Calculated properties

Task: estimate the DFT (r2SCAN) result for a Ga atom (bonded to 4 O; 3.54 Å from the defect) at an O vacancy holding one H (charge +1; as H on metal; the missing O was bonded to 1 In, 2 Ga and 1 Zn; nearest metals Zn at 2.0 Å, Ga at 2.2 Å, In at 2.3 Å, Zn at 3.3 Å and Ga at 3.4 Å) in amorphous InGaZnO4 (a-InGaZnO4) (remark: such values missed their lab check; a learned potential made the glass; includes a lasting rearrangement of the glass).
Answer: C_Q (e²qQ/h) of ⁷¹Ga -16.1 MHz and electric field gradient asymmetry parameter 0.58